Ba13Bi11O36 (P-1), (-121) surface, ending in O over Ba12O10 and, on the other side, ending in 4 O over 2 O
functional: DFT-r2SCAN
mean surface energy: 0.77 J/m²
mean tensile surface stress averaged over directions: 0.6 N/m

LaRhSn (P6̄2m, no. 189), (101̄0)-oriented surface, La termination above Rh
functional: DFT-r2SCAN
work function: 2.67 eV

Li₄InAsO₆ (C2, no. 5), Mg at the In position
functional: r2SCAN with HSE06 band edges
remark: further charges may be stable
zero phonon line (electron capture at charge 0): 3.66 eV
relaxation energy (electron capture at charge 0): 1.32 eV
mean phonon energy (electron capture at charge 0): 68 meV
lower bound on the Huang Rhys factor (electron capture at charge 0): 19.5
classical barrier to nonradiative capture (electron capture at charge 0): 1.03 eV
emission peak if radiative (electron capture at charge 0): 2.33 eV

Na₆MnTe₄ (P6₃mc, no. 186), (101̄0)-oriented surface, Na termination above 2 Na
functional: r2SCAN+rVV10
surface energy: 0.32 J/m²

ordered Hf₀.₇₅Ti₀.₂₅N (Pm3̄m, no. 221), dilute Cu dopant
functional: DFT-r2SCAN
remark: it replaces Ti; with a chemical potential of -2.13 eV for the replaced atom
heat of solution from its element: 0.98 eV

SiP₂O₇ (P6₃/m, no. 176), Al at the Si position
functional: r2SCAN with HSE06 band edges
remark: further charges may be stable
transition level above valence band (0/-1): 2.02 eV
transition level below conduction band (0/-1): 6.17 eV

MgTeO₄ (P2/c, no. 13), (001)-oriented surface, O termination above O and MgTe
functional: DFT-r2SCAN
filled surface states above valence top: 0.55 eV
empty surface states below conduction bottom: 0.16 eV
tensile surface stress averaged over directions: 1.6 N/m

SmRhZn (Pnma, no. 62), (100)-oriented surface, Sm termination above Zn
functional: DFT-r2SCAN
work function: 2.83 eV

Ho₂ZnS₄ (Pnma, no. 62), (100)-oriented surface, Ho termination above 2 S, from the bulk band edges
functional: DFT-r2SCAN
remark: 4f levels left out
ionization energy: 6.75 eV

Ti2Rh2SbAs (Pm), Rh vacancy, site 1a at 0.24 0 1.0, in the growth that favours it most
functional: r2SCAN with HSE06 band edges
remark: further charges may be stable
formation energy with Fermi level at valence band top (charge +1): 1.07 eV
formation energy with Fermi level at valence band top (charge 0): 2.21 eV

Ag6CoF12 (R-3), (11-20) surface, ending in Ag over F
functional: DFT-r2SCAN
moment within spheres of topmost atoms (Ag): 0.09 μB

epsilon-InSe
functional: r2SCAN+rVV10
volume: 29.4 Å³ per atom